First-principles data

FeAl5 (P-62m) was studied in DFT-HSE06, where its total magnetic moment per atom equals 0.29 μB/atom.